We ran HISS on Ga on Si's site near the interface of SiO2 on the polar faces of Al0.25Ga0.75N (5.8 Å into the amorphous SiO2 from interface 2, the N face, (000-1), of Al0.25Ga0.75N against SiO2, at a site bonded to 4 O, Fermi level at the VBM of Al0.25Ga0.75N, against α-Ga and Si) (remark: one site in one model; includes a wider rearrangement of the stack; not converged with the cell's size; a hybrid's energy for a metal is a doubtful reference; not checked against measurements) and found that its ΔEf, charge state +2 is 3.58 eV.
We ran optB88-vdW//rev-vdW-DF2 on the reaction AlH2(EtCp)* → AlH2* + (EtCp)* on Al-terminated Ni2Al3(10-11) (remark: the same calculation in rev-vdW-DF2 missed its lab check; an adsorbate's ring lies on the surface, and has nearly left its metal) and found that its activation energy from the adsorbed reactant is 0.43 eV.
We ran r²SCAN+rVV10 on Si2H6 adsorbed on freestanding monolayer h-BN (molecularly adsorbed at 0.74 per nm²) and found that its slab deformation energy is 0.00 eV, its deformation energy of the adsorbate is 0.05 eV, its interaction energy between the deformed adsorbate and the deformed surface is -0.33 eV and its non-local dispersion part of the adsorption energy is -0.20 eV.
When a Ga atom (bonded to 4 O; 2.94 Å from the defect) at interstitial H (charge -1; as a hydroxyl; nearest metals Ga at 2.4 Å, Ga at 2.5 Å, Ga at 2.7 Å, Ga at 2.7 Å and Ga at 2.8 Å) in am-Ga2O3 is calculated with LAK on r²SCAN geometries (remark: such values missed their lab check; a learned potential made the glass; metals trap two of the electrons; the sign means little, as η is near 1), the nuclear quadrupole coupling constant C_Q of ⁷¹Ga is 20.4 MHz.
We ran HSE06 on r²SCAN geometries on an O atom (bonded to 2 Ga and 1 Zn at 1.81 to 1.95 Å) (the lower in coupling of 2 such) in amorphous Ga-Zn-O with Ga:Zn = 1:1 (defect-free quenched configuration #4) (remark: such values missed their lab check; a learned potential made the glass; the sign means little, as η is near 1) and found that its nuclear quadrupole coupling constant C_Q of ¹⁷O is -4.59 MHz.
When the aqueous cleavage of the Si-O bond of Si(OH)F2-OH by H3PO4 with H3O⁺ (3 further explicit waters, etchant at 1 mol/L, its parts already together, associative path) is calculated with ωB97M-V/SMD//B3LYP-D4 (remark: this method missed its lab check), the free energy of the pre-reaction complex with respect to the isolated reactants at 25 °C is 29.1 kJ/mol, the free energy of the Si–O bond-forming transition state TS1 relative to the isolated reactants at 25 °C is 42.9 kJ/mol, the ΔG of the first intermediate (adduct) vs. separated reactants at 25 °C is 23.5 kJ/mol, the ΔG‡(TS2, H transfer) measured from the separated reactants at 25 °C is 45.4 kJ/mol, the Gibbs energy ΔG of the 2nd intermediate (addition complex) relative to the infinitely separated reactants at 25 °C is 37.1 kJ/mol and the Gibbs energy ΔG of the Si–O bond-breaking transition state TS3 at 25 °C referenced to infinitely separated reactants is 43.5 kJ/mol.
When the bond-breaking step N2O* → N2* + oxygen adatom on molybdenum (110) with a preadsorbed CH2CHCH2 density of 2.7 nm⁻² (cell cross-section 1.12 nm^2) is calculated with harmonic transition-state theory on r²SCAN+rVV10//rev-vdW-DF2 (remark: the same calculation in rev-vdW-DF2 missed its lab check on clean surfaces' barriers), the log₁₀(k_−1/s⁻¹), reverse step, per site with θ = 1 for each reacting adsorbate, T = 300 °C is -16.4 and the log10 of the reactive sticking coefficient at 300 °C, neglecting site blocking by the layer is 0.0.
We ran PBEsol on HSE06 geometries on Os on Al's site in wurtzite AlN (space group P63mc) (charge +2, spin 1/2, about Cs symmetry) and found that its integrated spin density summed over all Al sites is 0.08 electrons, its integrated spin density summed over all N sites is 0.34 electrons and its integrated spin density summed over all Os sites is 0.58 electrons.
We ran r²SCAN on Ti in solid solution in CHf (space group Fm-3m) (Δμi ≤ 0 and vacancy E_f ≥ 0 as the only bounds on the rich limits, no limits from other compounds) (remark: not checked against measurements) and found that its activation energy for interstitial diffusion at equilibrium under Hf-rich conditions, referenced to the most stable site is 9.16 eV and its activation energy for interstitial diffusion at equilibrium under C-rich conditions, referenced to the most stable site is 10.60 eV.
We ran RPBE on r²SCAN geometries on Nb incorporated on the Si sublattice in Si3Ti5 (space group P63/mcm) (remark: not checked against measurements) and found that its dissolution energy of Nb with elemental bulk Nb and Si as reference states is 3.38 eV.
We ran r²SCAN+rVV10 on the Si0.5Ge0.5(100)-(2×1):Cl surface (one Cl on each dimer atom) with 13.1 O per nm² then adsorbed (1.23 nm^2 surface supercell) (remark: a rebuilt layer, which a real surface needn't reach; one random arrangement of the alloy) and found that its mean q_Bader(Ge) before modification, lifted surface Ge bonded to 1 added O atoms is 0.08 e.
When the aqueous oxidation of the Si-H bond of SiH-H on an edge of a ten-atom cage cut from silicon and capped with H, as on a (100) face (a cluster model of silicon) by ClO⁻ (stepwise oxidative pathway, 1 M etchant, 3 added explicit waters) is calculated with r²SCAN-D4/SMD//B3LYP-D4 (remark: this method missed its lab check; only the oxidant's O transfer was searched, and its Cl transfer may be much faster), the ΔG‡ at 25 °C (maximum rise in G from the reactants or any prior minimum) is 45.0 kJ/mol and the log10 of the pseudo-first-order Eyring rate constant per bond in s⁻¹ at 25 °C and 1 mol/L etchant is 4.9.